Q: What does rMGGAC give for a S-on-O substitution (S$_{O}$) (site 2 of 2) in chromium dioxide (Pnma) (x_S = 12.5%) (remark: doubtful: the k-mesh, or the interpolation on it, may be too coarse)?
A: The total magnetic moment per cell is 8.503 μB.

Task: estimate the HSE06 result for the (100) surface of GaAl2As3 (Pmn21) (10.0 Å film).
Answer: valence band maximum below the vacuum level 5.66 eV

Q: What does HSE06 give for the (311) surface of L12 Ni$_3$In (5.6-Å-thick slab) (remark: doubtful: the run may have ended in a false, metastable or unconverged electronic or spin state)?
A: The magnetic moment per atom is 0.57 μB per atom.

Q: What does HSE06 give for the (100) surface of Ba2GaSnAs (P21/m) (15.0 Å film)?
A: The valence band maximum below the vacuum level is 3.05 eV.